Simulation summary

compound; case; functional; remark; log10 of the uptake rate ratio of Ru(0001) to SiOCH at 150 °C
pristine Ru(0001) against a methylated amorphous SiO2 model of SiOCH bearing 2.8 Si-CH3 and 1.4 OH groups per nm²; "initial uptake of tricarbonyl(trimethylenemethane)ruthenium after the inhibitor butanal (100 Pa; a layer with a one-molecule gap in each cell wherever it stays), at 10 Pa precursor"; transition-state theory on r2SCAN+rVV10 (no better than guessing on published processes); "this method missed its lab check on sticking probabilities; first steps on ideal surfaces, not a film's selectivity; one patch of a glass that a learned potential made; the slab may have a lower form; this approach missed its lab check on selectivity; uptake on Ru(0001) is rough; uptake on SiOCH may be too low"; 10.7